Calculated properties

[PBEsol] AlCl3 [R-3c]: highest zone-center phonon frequency of the computed cell = 365.8 cm^-1
[r²SCAN+D3(BJ)] ordered BeBr1.5I0.25Cl0.25 [P1]: highest zone-center phonon frequency of the computed cell = 616.5 cm^-1, alloy formation enthalpy from the Cm parent compounds Be2Br3I and Be2Br3Cl = 2.759 meV/atom
[r2SCAN] ordered Cd0.2Mg0.8S0.4Te0.6 [Cm]: highest zone-center phonon frequency of the computed cell = 342.9 cm^-1
[r2SCAN] LaAgO3 [Ama2]: highest zone-center phonon frequency of the computed cell = 617.0 cm^-1
[r2SCAN] GeSe2 [P3_121]: highest zone-center phonon frequency of the computed cell = 284.9 cm^-1
[r²SCAN+D3(BJ)] OsHCl6 [C2/m], at 2 gigapascals: highest zone-center phonon frequency of the computed cell = 1034 cm^-1
[PET-OMAD-S (machine-learned potential)] ZrZn5 [P2/m]: highest zone-center phonon frequency of the computed cell = 285.5 cm^-1
[r²SCAN+D3(BJ)] Bi3SbTe6 [Cm]: highest zone-center phonon frequency of the computed cell = 158.3 cm^-1, alloy formation enthalpy from the R3m parent compounds Bi2Te3 and Sb2Te3 = 1.272 meV/atom